First-principles data

Formula; Symmetry; Case; Method; Result
Y₃O₂; R-3m; on the lattice of Y3N2; PBEsol; "isotropic shear modulus μ (Hill approximation) 45.09 GPa; Hill Young's modulus E_H 114.6 GPa; elastic constant C11 165.7 GPa; elastic constant C12 53.34 GPa; elastic constant C13 45.98 GPa; elastic constant C33 133.1 GPa"
Mn₂Ni₃Au₃; Pmmm; -; PBEsol; "polycrystalline transverse sound velocity 2.300 km s⁻¹; Debye characteristic temperature from elastic data 322.1 K"